DFT results

HfNb3Ta4Ge4 [Amm2]
functional: MACE-MPA-0 (machine-learned potential)
volume: 17.7 Å³/atom